Simulation summary

magnesium metavanadate(110) (C2/m, #12), 9.8 Å thin film by DFT (PBEsol) -> calculated smallest valence-to-conduction band gap at the same k-point 2.501 eV
RhCuAl4 (I422) by PET-OMAD-S (machine-learned potential) -> bulk modulus 114 GPa
orthorhombic lanthanum rhodate by DFT (PBEsol) -> lattice parameter a 5.769 angstrom, cell length b 7.833 angstrom, c-axis lattice parameter 5.425 angstrom [measured: a = 3.94 Å (perovskite type, on the paper's own axes)]
Al1 Ir2 Si2(10-10) (P-3m1, #164), 3.6 Å thin film by DFT (PBE) (remark: doubtful: it includes the strain energy of another functional's geometry) -> surface energy σ 1.94 J/m2